Computed values

H/Si0.5Ge0.5(100)-(2×1) with two H per dimer, one on each atom, surface Si atom (bonded to Si and 3 Ge; 1.3 Å below the surface's top heavy atom)
functional: r²SCAN+rVV10
remark: one random arrangement of the alloy
bond length Si-Si: 2.35 Å
shortest bond length Si-Ge: 2.38 Å
longest bond length Si-Ge: 2.41 Å

H-terminated Si(111) (one H per top-layer Si atom), surface Si atom (bonded to 3 Si, and to Mo of the adsorbate; level with the adsorbate-free surface's top heavy atom) beside the adsorbed product of the step Si-H* + MoO2Cl2 → Si-MoO2Cl* + HCl, coverage 0.87 per nm²
functional: r²SCAN+rVV10
remark: the product may have lower forms
bond length Si-Si: 2.35 Å
bond length Si-Mo (to the adsorbate): 2.55 Å

bare C54-TiSi2(001), surface Si atom (bonded to Si, and to 3 O of the adsorbate; 0.5 Å above the adsorbate-free surface's top heavy atom) beside reacted O3 (split into 3 × O (on Si and Ti)), coverage 0.64 per nm²
functional: r²SCAN+rVV10
remark: the thin slab distorts; the surface is metastable, as it has a lower form; other products may be lower
bond length Si-Si: 2.42 Å
shortest bond length Si-O (to the adsorbate): 1.61 Å
longest bond length Si-O (to the adsorbate): 1.71 Å

SiO2 (amorphous, 4.1 surface OH per nm²), Si atom (in Cl3Si2; bonded to Si, and to 3 O of the surface) of the adsorbed product of the step O-H* + (O)2Si(SiCl3)Cl* → (O)3Si(SiCl3)* + HCl (earlier: Si2Cl6 binds at O-H and loses Cl as HCl, then the grafted group loses Cl as HCl to another O-H; SiCl3 = trichlorosilyl), coverage 0.69 per nm²
functional: r²SCAN+rVV10
remark: one small patch, and a learned potential made the glass; the surface is metastable, as it has a lower form; the product may have lower forms
bond length Si-Si: 2.32 Å
shortest bond length Si-O (to the surface): 1.65 Å
longest bond length Si-O (to the surface): 1.70 Å
height above the adsorbate-free surface's top heavy atom: -0.1 Å